First-principles data

Crystal & Space group & System & Functional & Remark & Smallest-magnitude principal value of the ¹⁹⁷Au hyperfine tensor [MHz] & Middle-magnitude ¹⁹⁷Au hyperfine A-tensor eigenvalue [MHz] & Principal component of the ¹⁹⁷Au HFC tensor with the largest absolute value [MHz] & ¹⁹⁷Au isotropic hyperfine coupling from core spin polarization [MHz] \\
\hline
diamond cubic Si & Fd-3m & Au on Si's site next to Sb on Si's site, charge -1, spin 1/2, about Cs symmetry, nucleus: Au with 3 Si at 2.35 to 2.37 Å and 1 Sb at 2.64 Å, part of the defect and with the most spin & HSE06 hybrid DFT & transition-metal guests' couplings missed their lab check; the orbital term is left out, and may be large & -0.79 & -57.6 & -66.1 & -5.44 \\